compound  symmetry  case  method  result
Al₅N₃PAs  #44  +0.5% biaxial strain in the (010) plane  PBEsol  mean density of states in a window of roughly ±0.2 eV centred on EF 0.051 states/eV per atom
BAl₃P₂As₂  #35  -  GFN1-xTB (tight binding)  Debye temperature from elastic constants 430.5 K